P substituting for Si (site 3 of 5) in SiGe (space group Pmm2) (1 in 16) was studied in SCAN+rVV10 (remark: doubtful: it includes the strain energy of another functional's geometry), where its energy of substitution equals 0.57 eV.
Within r2SCAN, Li incorporated on the Si sublattice in lutetium orthosilicate (space group #14) (substituted fraction x = 1/4) is found to have an energy of substitution of 9.44 eV.
Within PBEsol, Ga incorporated on the In sublattice in InBiO4 (space group #13) (substituted fraction x = 1/4) is found to have an energy of substitution of -0.30 eV.
Zn substituting for W in WAl5 (space group P6322) (1 in 8) was studied in r2SCAN+SOC (remark: doubtful), where its energy of substitution equals 2.29 eV.
Sn substituting for In in Hf6In2S (space group Fm-3m) (1 in 8) was studied in r2SCAN (remark: doubtful), where its energy of substitution equals 0.09 eV.
Within PET-OMAD-S (machine-learned potential), Zr substituting for Ta in Ti3Ta2NbRu6 (space group P-3m1) (1 in 8) is found to have an energy of substitution of -0.55 eV.
Within HSE06, Pd incorporated on the Ag sublattice in chalcopyrite silver aluminum diselenide (substituted fraction x = 1/10) is found to have an energy of substitution of 0.49 eV.
Ga incorporated on the Al sublattice in Y3AlC (space group #221) (substituted fraction x = 1/8) was studied in HSE06 (remark: doubtful: it includes the strain energy of another functional's geometry), where its energy of substitution equals -0.32 eV.
P incorporated on the N sublattice (site 4 of 4) in TaNb2N3 (space group #164) (substituted fraction x = 1/24) was studied in SevenNet-0 (machine-learned potential), where its energy of substitution equals 1.03 eV.
Cl incorporated on the Se sublattice (next to 2 Ir and 1 Ni) in IrNiSe4 (space group #12) (substituted fraction x = 1/24) was studied in BEEF-vdW, where its energy of substitution equals -0.42 eV.
Mn incorporated on the Cu sublattice (site 3 of 3) in Pt2Cu5Zn (space group #55) (substituted fraction x = 1/20) was studied in PBEsol, where its energy of substitution equals 0.13 eV.
Within HSE06, Pb incorporated on the Al sublattice (site 1 of 2) in InAl2As3 (space group #9) (substituted fraction x = 1/12) (remark: doubtful) is found to have an energy of substitution of 2.33 eV.
Bi substituting for Pd (11-fold site) in Pd2Ge (space group P31m) (1 in 18) was studied in TM (remark: doubtful: it includes the strain energy of another functional's geometry), where its energy of substitution equals 1.97 eV.
Mn incorporated on the Ru sublattice (13-fold site) in MoRu3Si2 (space group #123) (substituted fraction x = 1/12) was studied in HSE06 (remark: doubtful: the cell isn't fully relaxed), where its energy of substitution equals 2.62 eV.
Ni incorporated on the Pt sublattice in BaPtP2 (space group #10) (substituted fraction x = 1/8) was studied in PET-OMat-S (machine-learned potential), where its energy of substitution equals 0.94 eV.
S incorporated on the Se sublattice (6-fold site) in rhombohedral bismuth triselenide (space group #166) (substituted fraction x = 1/21) was studied in HSE06+D3(BJ), where its energy of substitution equals -0.13 eV.